First-principles data

[HSE06 on r2SCAN geometries] InGaZnO4 in a low-density amorphous state at 5.53 g/cm³, O atom (neighbours In at 2.03 Å (which has 6 O), In at 2.04 Å (5 O), In at 2.07 Å (5 O); 2.66 Å from the defect) at interstitial H (charge -1; as H on metal; nearest metals In at 1.8 Å, In at 2.1 Å, Zn at 2.9 Å, In at 3.4 Å and In at 3.5 Å) (remark: such values missed their lab check; a learned potential made the glass; usually not the lowest form at this charge): quadrupole coupling C_Q of ¹⁷O = 5.36 MHz, field-gradient asymmetry η = 0.39